compound; space group; case; theory; result
(105)-oriented Ba2CaMg2As2F4 surface; #139; -; r2SCAN; surface energy 0.47 J/m2
RaLa2ZnTe5; #140; temperature: 900, bands: hse06, carriers: electrons, doping: 19; perturbation theory (r²SCAN); electronic permittivity, as AMSET was given it 8.8